PBEsol run on CuBiZrS4 (space group Imma), at 2 GPa finished: lowest zone-center optical phonon frequency (negative if imaginary) = 36.97 cm^-1